Zn5S2SeTe2 (Cm, monoclinic), +1% biaxial strain parallel to (001)
functional: r2SCAN
volume: 23.8 Å³ per atom

Ta3Ru2In3 (P-62m, hexagonal)
functional: SCAN+rVV10
volume: 17.8 Å³ per atom